First-principles data

MgRh6SiAs3 (P-6m2); r²SCAN; interband ε_2 at 3 eV 17; interband ε_2 at 5 eV 9.6
scandium indium carbide (Sc2InC) (R-3m); r²SCAN; real dielectric function ε_1(633 nm) 3.3; imaginary part of the dielectric function at 633 nm 12